First-principles data

| crystal | space group | system | theory | average DOS within approximately ±0.4 eV of the Fermi level [states/eV per atom] |
|---|---|---|---|---|
| BaIn2Sb | P4mm | neutral Sb-on-In antisite, 32-atom cell | r2SCAN meta-GGA | 0.301 |